DFT results

Q: What does r2SCAN+rVV10 give for the polar o-phase of HfO₂ (Pca2₁) ((011) film at 0% biaxial strain)?
A: The volume per cation site is 33.10 Å3, the mean polar displacement of the anions from their fluorite sites is 0.287 angstrom and the half the trace of the in-plane stress tensor (tensile positive) is 0.0 GPa.

Q: What does DFT-LDA give for rutile-type TiO₂ ((101) film strained 25% of the way to the lattice of SnO2, space group P21/c, the ideal rutile cell's axes, single domain at 0 K and fixed strain) (remark: the same calculation in r2SCAN+rVV10 missed its lab check; its symmetry isn't settled; undoped rutile TiO2 comes out much too soft)?
A: The average total (electronic + ionic) dielectric constant is 540, the static dielectric constant εs normal to the film plane is 456, the static dielectric constant along a is 410, the static relative permittivity along the b axis is 354 and the static relative permittivity along the c axis is 850.

Q: What does GGA-PBEsol give for the band of the Ge-Si stretch of SiH2 bonded to Ge and Si (mixed with the rock of SiH2 bonded to Ge and Si; rock of SiH3 bonded to Si; 2 modes per cell) at the reacting site after the step Si2H6(g) → Si2H5* + H* (at neighbouring atoms of two dimers in one row (bare Si and bare Ge)) on clean Si(001)-2×1 (2.4 nm² cell) (remark: the product may have lower forms)?
A: The intensity-weighted mean harmonic frequency is 325 1/cm.

Task: estimate the PBE0-D3(BJ)//ωB97X-D3(BJ) result for the loss of SiCl₃ from Co(SiCl₃)(CO) to give Co(CO) in the gas phase (remark: not checked against measurements).
Answer: bond dissociation energy (BDE) at 0 K 3.01 eV

Q: What does r2SCAN+rVV10 give for the reaction NH3(g) + C2H5* → NH2* + C2H6(g) (exchange with a surface group; the molecule's H atom bonds to the surface group's C atom, and the rest of the molecule stays on the surface) at a surface Ga atom on GaN(0001) surface with spectator H adatoms away from the reaction site (H on three top atoms in four, a neighbouring Ga bears H, 1.05 nm² cell)?
A: The qB(reacting Ga, TS) is 1.62 e, the qB(reacting C, TS) is -0.36 e, the qB(reacting N, TS) is -1.26 e and the qB(reacting H, TS) is 0.28 e.

Task: estimate the rev-vdW-DF2 result for Sn(iPr)(NMe2)3 adsorbed on bare Cu(111) (coverage 0.67 per nm², reacted: split into SnC7H19N2 (on Cu) and C2H6N (on Cu), 1 Sn-N bond opened) (remark: the same calculation in r2SCAN+rVV10 missed its lab check; other products may be lower).
Answer: reactive adsorption energy from the gas (negative if exothermic) -2.31 eV

Q: What does ωB97M-V//ωB97X-D3(BJ) give for gaseous Ru(allyl)(cod) (name: (allyl)(1,5-cyclooctadiene)ruthenium)?
A: The Ru 4d contribution to the hole orbital after ionisation without geometry relaxation is 84 %, the C 2p contribution to the hole orbital after ionisation without geometry relaxation is 10 % and the rms radius of the orbital vacated by ionization without geometry relaxation is 1.4 angstrom.

Q: What does ωB97X-D3(BJ) give for gaseous Sr(OH)⁻ (singlet, anion of: hydroxostrontium)?
A: The harm. freq. (mode 1/4, ascending) is 272 1/cm, the harm. freq. (mode 2/4, ascending) is 276 1/cm, the harm. freq. (mode 3/4, ascending) is 457 1/cm and the harm. freq. (mode 4/4, ascending) is 3984 1/cm.